First-principles data

Task: estimate the RPBE//rev-vdW-DF2 result for the reaction [ScBr3]2(g) → 2 ScBr3(s) (remark: this method missed its lab check, putting depositions too far uphill).
Answer: electronic contribution to the reaction energy -0.47 eV, reaction free energy at 200 °C with each gas at 1 bar 0.73 eV, reaction free energy at 300 °C with each gas at 1 bar 0.97 eV and reaction free energy at 400 °C with each gas at 1 bar 1.20 eV